Calculated properties

| Formula | Case | Functional | Remark | Result |
|---|---|---|---|---|
| a-HfO2 at 6.7 OH nm⁻² with surface-bound O-Co(C5H5)* from the CoCp2 + O-H* ligand-exchange step with cyclopentadiene elimination | reaction Co(C5H5)* + H2 → CoH(C5H5)* + H* (with that H on an atom that held the fragment), 1.19 nm² supercell, gas pressure 10 Pa | transition-state theory on optB88-vdW//r2SCAN+rVV10 | not checked against measurements; one patch of a glass that a learned potential made; the precursor's own reaction is doubtful; the product can fall back, so it assumes a further step that takes 1 s; the reference surface relaxed to a lower form; with estimated vibrations | log10 of the net rate per site in s⁻¹, ignoring competing reactions (150 °C) -16.9; log10 of the net rate per site in s⁻¹, ignoring competing reactions (250 °C) -15.9; log10 of the net rate per site in s⁻¹, ignoring competing reactions (350 °C) -15.3; log10 of the net rate per site in s⁻¹, ignoring competing reactions (450 °C) -14.8 |
| amorphous SiO2 surface bearing 4.1 OH groups per nm² | reaction O-H* + HfCl4 → O-HfCl3* + HCl at a full inhibitor layer of benzoic acid (bound by PhCOOH + OH* → C7H5O2* + H2O; 3.4 per nm²), 1.45 nm² supercell, gas pressure 10 Pa | transition-state theory on rev-vdW-DF2//r2SCAN+rVV10 | not checked against measurements; one patch of a glass that a learned potential made; the slab has a lower form; with estimated vibrations | log10 of the net rate per site in s⁻¹, ignoring competing reactions (150 °C) -13.8; log10 of the net rate per site in s⁻¹, ignoring competing reactions (250 °C) -11.4; log10 of the net rate per site in s⁻¹, ignoring competing reactions (350 °C) -9.7 |